DFT results

According to HSE06+D3(BJ), LuH2I (R-3m) has a lowest zone-center optical phonon frequency (negative if imaginary) of 41.22 cm-1.

According to r²SCAN, Pd3In (No. 221) (uniaxial strain ∥ [001]: +1%) has a lowest zone-center optical phonon frequency (negative if imaginary) of 116.4 cm-1.